Task: estimate the PBEsol (partly with r2SCAN force constants) + T-matrix result for Ba replacing Si in β-SiC (net charge: +2, number of unpaired electrons: 4) (remark: not checked against measurements; the defect's scattering is probably a little low; a weak resonance can come from the cell's size; leaves out scattering by the defect's spin or reorientation).
Answer: resonant frequency of phonon–defect scattering 2.9 THz